Calculations on monoclinic Ru$_{2}$Ba$_{2}$Ge$_{2}$C [C2/m, no. 12] with r2SCAN meta-GGA yield a bulk modulus of 60 GPa. Calculations on U3VSb5 [P63/mcm] with r2SCAN meta-GGA yield a bulk modulus of 73 GPa. Calculations on cubic rubidium hexabromoantimonate(IV) [Fm$\bar{3}$m, no. 225] with r²SCAN+rVV10 yield a bulk modulus of 18 GPa. Calculations on monoclinic MoGa$_{2}$InO$_{6}$ [C2/c, no. 15] with r²SCAN+U yield a bulk modulus of 171 GPa.